First-principles data

a-InGaZnO4 obtained at a quenching rate of 3 K ps⁻¹, O atom (bonded to 2 In and 1 Zn; to 2 In, 1 Ga and 1 Zn without the defect; 3.27 Å from the defect) at interstitial H (charge -1; as a hydroxyl; nearest metals Ga at 2.4 Å, Zn at 2.5 Å, Ga at 2.5 Å, Zn at 2.7 Å and Zn at 2.8 Å); r2SCAN (remark: such values missed their lab check; a learned potential made the glass; it may ionize in a larger cell; metals trap two of the electrons, and in HSE06 such forms are almost never as stable as charge +1; includes a lasting rearrangement of the glass); ¹⁷O QCC (C_Q): 1.85 MHz; EFG asymmetry parameter η: 0.13